DFT results

- Sr2PbGeO4 in Pmm2: DFT (PBEsol) (remark: doubtful: the cell and its end members may not have kept one structure) enthalpy of mixing ΔH_mix from the Pmmn end members SrGeO2 and SrPbO2 0.143 meV atom⁻¹